LDA predicts that orthorhombic MnMo in Cmmm (+0.5% uniaxial strain along [100]) has a calculated VBM–CBM gap of 0.00 eV.